Compound	Space group	System	Method	Result
ordered InP0.25As0.25Sb0.5	P-42m	-	GGA-PBEsol	single-crystal elastic constant C44 30.43 GPa; Hill-averaged Poisson ratio 0.297; estimated Vickers hardness (empirical correlation) 3.573 GPa; longitudinal wave speed cL in a polycrystal 3.859 km/s; polycrystalline transverse sound velocity 2.075 km/s; Debye temperature ΘD from the average sound velocity 220.7 K
Pt2B	P6_3/mmc	+0.75% biaxial strain in the (0001) plane	PBEsol+SOC	DOS near EF (about ±0.2 eV) 0.572 states/eV per atom